DFT results

amorphous In-Ga-Zn-O (In:Ga:Zn = 2:1:1), Ga atom (with a share of the trapped electrons; neighbours O at 1.87, 1.95 and 1.96 Å; nearest metal In at 2.66 Å; 1.62 Å from the defect) at an O vacancy with one H 2.3 Å away (charge -1; as H on metal; the missing O was bonded to 1 In, 1 Ga and 1 Zn; the metals nearest to the vacant site are Ga at 1.6 Å, In at 1.8 Å, Zn at 2.6 Å, Zn at 2.9 Å and Ga at 3.4 Å) / LAK on r2SCAN geometries (remark: such values missed their lab check; a learned potential made the glass; metals trap two of the electrons, and in HSE06 such forms are almost never as stable as charge +1) / quadrupole coupling C_Q of ⁷¹Ga: -26.2 MHz / field-gradient asymmetry η: 0.71
the reaction Co(EtCp)2* + O* → Co(cyclo[C(CHCH3)CHCHCHCH])(EtCp)* + OH* on Co(0001) / harmonic transition-state theory on rev-vdW-DF2 (remark: this method missed its lab check on barriers; an adsorbate's ring lies on the surface, and has nearly left its metal; no saddle, and the path may rise further) / log10 of the backward rate constant in s⁻¹ (300 °C, per site at unit coverages): -2.0